{"formula": "BaSrAuAg", "sg": "F-43m", "xc": "HSE06", "formation energy [eV per atom]": -0.43}
{"formula": "TiNiIn", "sg": "P63/mmc", "xc": "PBEsol+SOC", "density of states within about 0.2 eV of the Fermi level [states/eV per atom]": 0.772}
{"formula": "AgCuIn2S4", "sg": "I-4", "xc": "r2SCAN", "density [g/cm³]": 4.812, "mean distance to the nearest neighbour [Å]": 2.388, "lattice constant a [Å]": 5.672, "lattice constant c [Å]": 11.36, "mean distance from S to its 4 nearest neighbours [Å]": 2.460}
{"formula": "W2SeS2Te", "sg": "Cm", "case": "uniaxially strained by -1% along [001]", "xc": "r²SCAN+rVV10", "theoretical band gap [eV]": 0.67}
{"formula": "Ti2Ni", "sg": "I4/mmm", "xc": "MVS", "density of states within about 0.2 eV of the Fermi level [states/eV per atom]": 0.711, "mean Fermi velocity [10⁵ m/s]": 3.642}
{"formula": "LaSr2Ca3", "sg": "P4/mmm", "xc": "PBEsol+D3(BJ)", "volume [Å³ per atom]": 40.3}
{"formula": "InSnSb", "sg": "F-43m", "xc": "SOGGA", "remark": "doubtful", "density of states within about 0.4 eV of the Fermi level [states/eV per atom]": 0.505}
{"formula": "SnHfO3", "sg": "R-3c", "xc": "MACE-MPA-0 (machine-learned potential)", "volume [Å³ per atom]": 14.0}
{"formula": "Ca3GeF2", "sg": "Cmcm", "xc": "MS1", "remark": "doubtful", "hole mass (harmonic mean over directions) [m_e]": 0.371}
{"formula": "SrMg2Sn2", "sg": "I4/mmm", "case": "uniaxially strained by -1.2% along [110]", "xc": "MACE-MPA-0 (machine-learned potential)", "volume [Å³ per atom]": 28.0}
{"formula": "InGaAlP3", "sg": "Imm2", "xc": "PET-OMAD-S+D3(BJ) (machine-learned potential)", "lowest optical phonon at the zone centre (negative if imaginary) [cm⁻¹]": 66.32, "mean lattice thermal conductivity at 300 K [W/(m K)]": 29.74, "mean lattice thermal conductivity at 300 K with a single isotope of each element [W/(m K)]": 30.04}
{"formula": "TiCuAl6", "sg": "Fm-3m", "xc": "SCAN", "density of states within about 0.2 eV of the Fermi level [states/eV per atom]": 0.340}